First-principles data

r2SCAN+rVV10 run on RbPtUTe3 [Cmcm] finished: maximum spin moment within an atomic sphere = 2.09 μB, energy difference E_non-AM − E_AM between the most stable non-altermagnetic and altermagnetic orders = -23 meV per magnetic atom
r2SCAN+U run on gillardite (Cu3Ni(OH)6Cl2) finished: maximum spin moment within an atomic sphere = 1.71 μB